DFT results

1. Sc2InP in R-3m: GAM ΔEf -0.6 eV atom⁻¹
2. monoclinic CuNpTe₂ in No. 14: DFT (PBEsol) ΔEf -0.3 eV atom⁻¹
3. Ni2FeGaN in P4/mmm: hybrid DFT (HSE06) computed E_gap 0.0 eV
4. tetragonal TaZnAgO₄ in No. 82: hybrid DFT (HSE06) computed smallest valence-to-conduction band gap at the same k-point 4.244 eV
5. tetragonal Ga₂CoMgSr in No. 123, moments aligned ferromagnetically: DFT (PBEsol) atomic volume 20 Å^3/atom
6. Ag2SbGaSe4 in Aem2: DFT (r2SCAN) harmonic mean of the directional hole effective masses 0.772 m_e, configurational energy (I4̄ ordering taken as zero) 25.19 meV atom⁻¹
7. hexagonal Bi₅Ta₃In in No. 191, biaxially strained by -2% in the (101̄0) plane: DFT (r2SCAN) c 8.815 angstrom, density 11.03 g/cm3, mean NN distance 3.027 angstrom, shortest Bi–neighbor distance in the first coordination shell 2.852 angstrom, largest Bi–ligand distance in the first coordination shell 3.360 angstrom, strain along the (101̄0) plane normal 1.169 %
8. orthorhombic NiTa₅ in No. 65: DFT (PBEsol) ΔEf 0.0 eV atom⁻¹